formula; space group; case; method; remark; result
gaseous NbBr4; -; name: niobium tetrabromide; ωB97X-D3(BJ); -; "niobium–bromine distance (centre to ligand) 2.400 Å; θ_min(Br–Nb–Br) 107 deg; maximum Br–Nb–Br valence angle 115 deg"
α-alumina; -; Ge_Al–H_i complex, charge +1, spin 1/2, about C1 symmetry, nucleus: Ge with 5 O at 1.82 to 2.14 Å, part of the defect and with the most spin; DD-PBE0 on HSE06 geometries; this charge is never the stable one; "C_Q(⁷³Ge) 31.7 MHz; site spin magnetisation (Voronoi-cell integration) 0.421 electrons"
gallium nitride; -; point defect Os_Ga, N↑ − N↓ equivalent to 2 μB at q = +3 and 1 μB at q = +2; DD-r2SCAN + one-dimensional multiphonon theory with HSE06 coupling; "the repulsion is overstated; such values missed their lab check badly, and real capture can be far faster"; σ_p (direct multiphonon, 300 K, q = +2) 1.7e-20 cm²
amorphous In-Zn oxide (In:Zn = 1:3); -; "O atom (bonded to 2 In and 2 Zn; 2.65 Å from the defect) at interstitial H (charge -1; as H on metal; nearest metals Zn at 1.6 Å, Zn at 1.9 Å, In at 2.9 Å, Zn at 3.0 Å and Zn at 3.0 Å)"; LAK on r2SCAN geometries; "such values missed their lab check; a learned potential made the glass; usually not the lowest form at this charge"; ¹⁷O C_Q 2.72 MHz
Lu5Ir2; C2/c; crystal structure from r²SCAN, cell edges b, c, a in order of increasing length; r2SCAN+SOC + Boltzmann transport with a constant mean free path; the same calculation in r2SCAN missed its lab check; directionally averaged low-field Hall coefficient R_0 at T = 295 K -3.37 ×10⁻¹⁰ m³/C
CH3C(C)C/Ni(111) adsorption system; -; -; rev-vdW-DF2; -; "net adsorbate charge (Bader partitioning of the electron density) -0.76 e; ΔWF on adsorption, 0.85 nm² per adsorbate -0.54 eV; harmonic ν_max of the adsorbate 3029 cm-1"
clean RuAl(110) slab; -; "surface Al atom (bonded to 6 Ru and 4 Al, and to Cl of the adsorbate; level with the adsorbate-free surface's top heavy atom) beside adsorbed atomic Cl, surface coverage 1.00 nm⁻²"; r2SCAN+rVV10; -; "shortest Al–Ru bond 2.54 Å; max. Al-Ru bond distance 2.68 Å; length of the shortest aluminum–aluminum bond 2.90 Å; max. Al-Al bond distance 3.01 Å; Al–Cl bond length to the adsorbate 2.42 Å"
unsaturated bond on a Ga atom bonded to three N atoms, close to the interface of SiO2 on the polar faces of GaN; -; 0.7 Å into the GaN from interface 1, the Ga face, (0001), of GaN against SiO2, total charge 0, reaction: among the atoms of Ga• + HCl, a step that breaks O-H and forms Ga-Cl; HISS; "one path at one site in one model; an end point may not be fully relaxed; not checked against measurements"; "formation energy of the initial state from the neutral dangling bond and gas-phase HCl -0.30 eV; energy of the separated products relative to the separated reactants 0.61 eV"
single Ru adatom at an A step (with a square microfacet), with Mg in every third site of its edge, of Ru(0001); -; -; transition-state theory on RPBE with PBEsol's prefactor; "the same calculation in r2SCAN+rVV10 missed its lab check on barriers; the adatom is metastable, as it's lower once it enters or rearranges the surface; the added element's arrangement is assumed; the prefactor is assumed, and may be tenfold off"; "frequency per pathway of exchange descent at the step edge at 25 °C 5100 s⁻¹; frequency per pathway of exchange descent at the step edge at 100 °C 300000 s⁻¹; frequency per pathway of exchange descent at the step edge at 250 °C 3.1e+07 s⁻¹; frequency per pathway of exchange descent at the step edge at 400 °C 4.1e+08 s⁻¹"
β-Si3N4(0001) termination carrying 6.0 NH2 + 6.0 NH per nm²; -; "C atom (bonded to 3 H and Al; one of 3 alike) of intact adsorbed AlMe3, surface coverage 0.67 nm⁻²"; HSE06 ΔSCF on r2SCAN+rVV10 geometries; its lab check passed, but had no case like this; BE(C 1s) relative to E_vac of the surface prior to adsorption (single-line experimental calibration) 286.93 eV
the gas-phase reaction BCl2(NC4H8) → BCl2 + NC4H8; -; NC4H8: pyrrolidino; a collision-limit estimate on r2SCAN-D4//PBE0-D3(BJ); not checked against measurements; "upper bound on log10(k∞/s⁻¹) at 200 °C -33.5; upper bound on log10(k∞/s⁻¹) at 300 °C -24.2; upper bound on log10(k∞/s⁻¹) at 400 °C -17.7"
Hf(OEt)4 adsorbed on amorphous SiO2 with 2.1 OSiMe3 and 2.1 OH per nm²; -; undissociated, 0.69 molecules/nm²; rev-vdW-DF2//r2SCAN+rVV10; "not checked against measurements; one small patch, and a learned potential made the glass; counts from the monomer, though the vapour can be largely dimers; the surface is metastable, as it has a lower form"; binding energy to the surface (negative if bound) -1.05 eV
substitutional I at the Si site 5.0 Å below the Ni/Si-terminated NiSi(010) surface; -; indexed with b < a < c; rev-vdW-DF2; this method missed its lab check on pure metals; substitutional formation energy E_f (μ_I from gaseous HI minus 1/2 H2, μ_Si from bulk solid Si) 3.38 eV
aqueous Si-Si bond oxidation reaction SiH(SiH3)2-SiH3 + Cl2 (cluster model of silicon); -; 3 extra explicit waters, c(etchant) = 1 mol/L, oxidation in one step; DLPNO-CCSD(T)/CBS//B3LYP-D4 plus ωB97M-V/SMD solvation; this method missed its lab check; "ΔG(separated reactants → reactant complex) at 25 °C 33.2 kJ/mol; Gibbs energy of the transition state relative to the separated reactants (Si-Cl forms, Si-O forms, Si-Si breaks, Cl-Cl breaks and H transfer, 25 °C) 99.0 kJ/mol; relative Gibbs energy of the post-reaction complex (25 °C, separated reactants as zero) -336.2 kJ/mol"
amorphous MoO3, OH coverage 4.1 nm⁻² (native MoOx model); -; reaction O-H* + hexyne → O-(hexyne·H)* (hexyne = 3-hexyne), 1.46 nm² supercell, gas pressure 10 Pa; transition-state theory on HSE06-D3(BJ)//r2SCAN+rVV10; "r2SCAN+rVV10 missed its lab check on sticking probabilities; a structure isn't fully relaxed; one patch of a glass that a learned potential made; the product can fall back, so it assumes a further step that takes 1 s"; "log₁₀ of the net reaction rate per surface site (s⁻¹) at 150 °C, side reactions ignored -4.1; log₁₀ of the net reaction rate per surface site (s⁻¹) at 250 °C, side reactions ignored -3.5; log₁₀ of the net reaction rate per surface site (s⁻¹) at 350 °C, side reactions ignored -3.0; log₁₀ of the net reaction rate per surface site (s⁻¹) at 450 °C, side reactions ignored -3.4"
amorphous In-Ga-Zn-O (In:Ga:Zn = 1:3:2); -; "O atom (bonded to 1 Ga and 2 Zn; 2.89 Å from the defect) at an O vacancy (charge 0; the missing O was bonded to 2 In and 1 Ga; nearest metals Ga at 1.6 Å, In at 1.7 Å, In at 2.2 Å, Zn at 2.7 Å and Ga at 2.7 Å)"; r2SCAN meta-GGA; "not checked against measurements; a learned potential made the glass; with the core hole its sign may differ"; "initial-state O 1s core-level shift (CLS) from the mean O binding energy in the defect-free film -0.46 eV; initial-state oxygen 1s core-electron binding energy minus that of the same atom without the defect -0.04 eV"